DFT results

Compound  Space group  System  Theory  Remark  E_surf [J m⁻²]  experiment
ferroelectric lithium niobate  #161  (11-20) face, d_slab = 10.3 Å  GGA-PBE  doubtful: it includes the strain energy of another functional's geometry  0.9  -
Ir1 La1 P1  #109  (110) face, d_slab = 4.4 Å  GGA-PBEsol  -  1.2  -
Al4 B1 Sb5  #44  (100) face, d_slab = 4.2 Å  GGA-PBEsol  -  0.5  -
rock-salt lead selenide  -  (110) face, d_slab = 10.7 Å  r²SCAN  doubtful: it includes the strain energy of another functional's geometry  0.5  -
As1 Fe2 Ni2 P1  #166  (11-20) face, d_slab = 3.7 Å  PET-OMat-S (machine-learned potential)  -  1.3  -
D03 triiron aluminide  -  (110) face, d_slab = 4.1 Å  PET-OMat-S (machine-learned potential)  -  2.1  -
niobium nitride (NbN)  #109  (110) face, d_slab = 7.2 Å  GGA-PBE  -  2.7  -
Mg5 O6 Zn1  #65  (010) face, d_slab = 6.3 Å  rigid-ion Morse (force field)  -  1.1  -
wurtzite AlAs  P63mc  (11-20) surface, 10.1 Å film  GGA-PBE  -  0.6  -
bcc vanadium  -  (311) face, d_slab = 5.9 Å  MEAM (force field)  -  2.7  V (bcc, Im-3m): mean surface energy 2.5 J/m²
ZrTiGeSi3  C2  (100) surface, 8.7 Å film  SevenNet-l3i5 (machine-learned potential)  -  1.4  -
Br3 Cs2 Na1  #164  (11-20) face, d_slab = 4.7 Å  GGA-PBEsol  -  0.1  -